DFT results

Crystal	Symmetry	Theory	Remark	Undoped Seebeck coefficient (300 K) [μV/K]	Undoped Seebeck coefficient (600 K) [μV/K]	Undoped Seebeck coefficient (900 K) [μV/K]
zinc indium sulfide Zn2In2S5	#160	r²SCAN + SOC	The undoped crystal's own electrons and holes change the coefficient by 10 μV/K or more up to 10¹⁹ per cm³ at 600 K and up to 10¹⁹ at 900 K, and the second set's often at heavier doping and lower temperature too. Those values, of which some even have their sign reversed, hang on the gap, and on giving electrons and holes the same relaxation time. r2SCAN usually makes a gap too narrow. HSE06 gives these bands a gap of 0.85 eV	-392	-187	-118